First-principles data

1. Be₆P₂BiAs [Fmm2, #42]: GGA-PBEsol (remark: doubtful: the cell and its end members may not have kept one structure) mixing energy relative to Be₃PAs and Be₃PBi in the Pmm2 structure 3.651 meV atom⁻¹